First-principles data

Compound & Case & Functional & Result \\
\hline
Pt(MeCp)Me3 adsorbed on Si(100)-(2×1), with one OH and one H on each dimer, and every OH on the same side of the row & coverage 0.85 per nm², intact & r2SCAN+rVV10 & shortest nonbonded distance from C of the adsorbed species to H of the substrate surface 2.31 angstrom; largest Pt-C bond length change, adsorbed minus free molecule -0.026 angstrom \\
2-butyne adsorbed on α-cristobalite SiO2(101) with 4.9 single silanols per nm² & coverage 0.61 per nm², intact & r2SCAN+rVV10 & shortest nonbonded distance from C of the adsorbed species to H of the substrate surface 2.12 angstrom \\